Crystal & Space group & Theory & Calculated electronic band gap [eV] \\
\hline
Cu$_{3}$Pa$_{7}$O$_{19}$ & P6$_{3}$/m & DFT-r2SCAN & 1.78 \\